Computed values

* amorphous In-Zn oxide (In:Zn = 5:1), O atom (bonded to 4 In; 3.80 Å from the defect) at an O vacancy holding one H (charge +1; as H on metal; the missing O was bonded to 4 In; nearest metals In at 2.2 Å, In at 2.3 Å, In at 2.5 Å, In at 2.7 Å and Zn at 2.9 Å): LAK on r²SCAN geometries (remark: such values missed their lab check; a learned potential made the glass) C_Q(¹⁷O) -2.06 MHz
* amorphous SiO2 with 4.1 OH per nm², reaction O-H* + RuO4 → O-RuO3(OH)* at a full inhibitor layer of 1,3-dimethylimidazol-2-ylidene (bound by IMe + H* → C5H9N2*; 0.7 per nm²), 1.45 nm² cell: r²SCAN+rVV10 (remark: one patch of a glass that a learned potential made; the slab has a lower form) Bader net atomic charge of the reacting H at the saddle point 0.65 e, Bader net atomic charge of the reacting Ru at the saddle point 2.44 e